Computed values

[r²SCAN] ordered RuGe0.125Si0.875 (P4/mmm, No. 123), neutral ruthenium vacancy (next to 8 Si), 32-atom cell: mean density of states in a window of roughly ±0.4 eV centred on EF = 0.238 states/eV per atom
[PBEsol] Hf2IrAl3 (R-3m, No. 166), neutral iridium vacancy, 24-atom cell: mean density of states in a window of roughly ±0.4 eV centred on EF = 0.721 states/eV per atom
[HSE06] MgAu5Al (P4/mmm), neutral Au-on-Mg antisite, 28-atom cell: mean density of states in a window of roughly ±0.4 eV centred on EF = 0.269 states/eV per atom
[HISS] Sc6NiZn5 (Cmmm): mean density of states in a window of roughly ±0.4 eV centred on EF = 0.455 states/eV per atom
[HSE06] Fe6Co5Pt (P-3m1, No. 164), nickel-for-iron substitution (next to 8 Co and 6 Fe), 1 in 18: mean density of states in a window of roughly ±0.4 eV centred on EF = 0.256 states/eV per atom, spin polarization near EF = -20.18 %, total spin magnetic moment of the cell = 88.41 μ_B, largest single-site spin moment (m_max) = 3.554 μ_B
[optPBE-vdW] tetra-auricupride (AuCu), vanadium-for-gold substitution, 1 in 16: mean density of states in a window of roughly ±0.4 eV centred on EF = 0.360 states/eV per atom, spin polarization near EF = 10.25 %, total spin magnetic moment of the cell = 2.903 μ_B, largest single-site spin moment (m_max) = 2.063 μ_B
[r²SCAN] Ca2MgPt4Al3 (P-4m2, No. 115), lithium-for-magnesium substitution, 1 in 4: mean density of states in a window of roughly ±0.4 eV centred on EF = 0.391 states/eV per atom
[HSEsol] CaPd3Al2 (P6/mmm, No. 191) (remark: doubtful): mean density of states in a window of roughly ±0.4 eV centred on EF = 0.212 states/eV per atom
[BEEF-vdW] T′-La2CuO4 (I4/mmm, No. 139): mean density of states in a window of roughly ±0.4 eV centred on EF = 0.260 states/eV per atom
[optB86b-vdW] W2Rh9Zn (P4/mmm, No. 123), palladium-for-rhodium substitution (site 4 of 4), 11.1% Pd: mean density of states in a window of roughly ±0.4 eV centred on EF = 0.788 states/eV per atom
[PBEsol] TiNb8 (I4/mmm): mean density of states in a window of roughly ±0.4 eV centred on EF = 1.458 states/eV per atom
[r²SCAN] Cs2IrCl4Br2 (I4/mmm, No. 139), bismuth-for-iridium substitution, 1 in 4: mean density of states in a window of roughly ±0.4 eV centred on EF = 0.434 states/eV per atom, spin polarization near EF = -56.72 %, total spin magnetic moment of the cell = 3.982 μ_B, largest single-site spin moment (m_max) = 0.694 μ_B